Se on the O site (Se(O)) (next to 2 Al and 2 Mg) in calcium titanate-type MgAl2O4 (1/40 substitution) was studied in PBE0, where its computed largest Eg near the Fermi energy equals 5.662 eV and its computed gap between the highest occupied and lowest unoccupied levels equals 5.662 eV. A neutral interstitial Cu atom (Cu(i)) in I6 Nb1 V1 [P-31m, No. 162] (24-atom simulation cell) was studied in HSE06+D3(BJ) (remark: doubtful: the run may have ended in a false, metastable or unconverged electronic or spin state), where its computed largest Eg near the Fermi energy equals 0.553 eV, its computed gap between the highest occupied and lowest unoccupied levels equals 0.098 eV and its net spin magnetic moment per cell equals 7 Bohr magnetons. Within r2SCAN+rVV10, a neutral Se vacancy (site 3 of 6) in In7GaSe6S2 [P1] (32-atom cell) is found to have a computed largest Eg near the Fermi energy of 0.649 eV and a computed gap between the highest occupied and lowest unoccupied levels of 0.649 eV. Within DD-r2SCANH, Cl on the O site (Cl(O)) in ilmenite NiTiO3 [R-3, No. 148] (1/24 substitution) (remark: not the ground state) is found to have a computed largest Eg near the Fermi energy of 2.625 eV, a computed gap between the highest occupied and lowest unoccupied levels of 0.724 eV, a net spin magnetic moment per cell of 15 Bohr magnetons and a largest on-site spin moment of 1.726 Bohr magnetons. In3Ga4AlN8 [Pm] was studied in GW (G₀W₀@r2SCAN), where its computed largest Eg near the Fermi energy equals 1.743 eV and its computed gap between the highest occupied and lowest unoccupied levels equals 1.743 eV. Within MS-PBEl, Sn2GeS3Se3 [P3m1] is found to have a computed largest Eg near the Fermi energy of 0.418 eV and a computed gap between the highest occupied and lowest unoccupied levels of 0.418 eV. A neutral vacancy on the Al sublattice (V(Al)) in Al2 In2 N1 P3 [Pmm2, No. 25] (32-atom simulation cell) was studied in DFT-HSE06 (remark: doubtful: the moment doesn't fit the electron count, so bands are partly filled on this k-mesh), where its computed largest Eg near the Fermi energy equals 0.323 eV, its computed gap between the highest occupied and lowest unoccupied levels equals 0.000 eV, its net spin magnetic moment per cell equals 1.5 Bohr magnetons and its largest on-site spin moment equals 0.411 Bohr magnetons. Cd3Ga2GeO8 [Cm] was studied in DD-r2SCANH, where its computed largest Eg near the Fermi energy equals 2.806 eV and its computed gap between the highest occupied and lowest unoccupied levels equals 2.806 eV. Within DFT-r2SCAN, Li on the vanadium site (Li(V)) in tetragonal zircon BiVO4 (doped with 12.5% lithium) is found to have a computed largest Eg near the Fermi energy of 1.267 eV and a computed gap between the highest occupied and lowest unoccupied levels of 0.323 eV. A neutral vacancy on the Se sublattice (V(Se)) (site 3 of 3) in Hg1 Se3 Te3 Zn5 [P3m1, No. 156] (36-atom simulation cell) was studied in M08-SO, where its computed largest Eg near the Fermi energy equals 2.895 eV and its computed gap between the highest occupied and lowest unoccupied levels equals 2.895 eV. Within PBE0, Au1 Ga1 Te2 [P1, No. 1] (remark: doubtful: the k-mesh, or the interpolation on it, may be too coarse) is found to have a computed largest Eg near the Fermi energy of 1.185 eV and a computed gap between the highest occupied and lowest unoccupied levels of 1.185 eV. As substituting for S (next to 1 Mg and 3 Y) in Mg2Y3CrS8 [R-3m] (1 in 16) was studied in HSEsol (remark: doubtful: the moment doesn't fit the electron count, so bands are partly filled on this k-mesh), where its computed largest Eg near the Fermi energy equals 0.815 eV, its computed gap between the highest occupied and lowest unoccupied levels equals 0.000 eV, its net spin magnetic moment per cell equals 6 Bohr magnetons and its largest on-site spin moment equals 3.079 Bohr magnetons. K2BeGeTe4 [I-4] was studied in RS-DDH, where its computed largest Eg near the Fermi energy equals 1.915 eV and its computed gap between the highest occupied and lowest unoccupied levels equals 1.915 eV. An isolated sheet of Bi1 Br1 Se1 was studied in DFT-HSE06, where its computed largest Eg near the Fermi energy equals 2.260 eV and its computed gap between the highest occupied and lowest unoccupied levels equals 2.260 eV. Al2 Ga1 P2 Sb1 [Imm2, No. 44] was studied in OFR2, where its computed largest Eg near the Fermi energy equals 0.901 eV and its computed gap between the highest occupied and lowest unoccupied levels equals 0.901 eV. A N substitutional (N(P)) in black P (1/24 substitution) was studied in LC-ωPBE, where its computed largest Eg near the Fermi energy equals 4.903 eV and its computed gap between the highest occupied and lowest unoccupied levels equals 4.903 eV. Experimentally, undoped P (A17, Cmce) has a band gap of 0.3 eV.